Simulation summary

Formula; Space group; Method; Remark; Magnetic moment per atom [μB/atom]
Ni2Li3SbO6; Fddd, No. 70; r2SCAN+U; -; 0.0
Nb8PdSi2Sb4; I-42m; r²SCAN; -; 0.0
La2WO6; Pmn21; HSE; -; 0.0
NiCo2W2TaB3; P2_1/c, No. 14; DFT-LDA; -; 0.0
MnAgTeO6; P-31c, No. 163; r²SCAN; -; 0.2
ZrCuSiAs-type ZnLaAsO; -; r2SCAN+rVV10; -; 0.0
V2Ga5; P4/mbm; r²SCAN; -; 0.0
intermetallic Nb3Bi; P4/nmm, No. 129; r²SCAN; -; 0.0
BaPbHf2O6 (barium lead hafnium oxide); Fm-3m, No. 225; r²SCAN; -; 0.0
Cs2Te; Pnma; HSEsol; -; 0.0
Hf2Ag2N (hafnium silver nitride); P-3m1, No. 164; r²SCAN; -; 0.0
ThP2O7; Pca2_1, No. 29; r²SCAN; -; 0.0
GaCo8Li7C32O32; R3m, No. 160; r²SCAN; -; 0.0
Zn8I2O15; P-31m, No. 162; r²SCAN; -; 0.0
OsSbP; P21/c; HSE; -; 0.0
Na2HgSiO4; Pc; HSEsol; -; 0.0
BaAgP (barium silver phosphide); P6_3/mmc, No. 194; r²SCAN; -; 0.0
Hf2NaNS2; P-3m1, No. 164; r²SCAN; -; 0.0
Nb4Sc4Ba7RbO24; P-4m2, No. 115; r²SCAN; the magnetic order is undecided; 0.0
Ba2As7I; P213; r²SCAN; -; 0.0
intermetallic Cu9Ga4; P-43m, No. 215; r²SCAN; -; 0.0
ScNbN2 (scandium niobium nitride); P6_3/mmc, No. 194; GGA-PBEsol; -; 0.0
BaBeO2 (barium beryllium oxide); Cmcm, No. 63; r²SCAN; -; 0.0
BaMg3Mo6O16; R-3m; r²SCAN; -; 0.0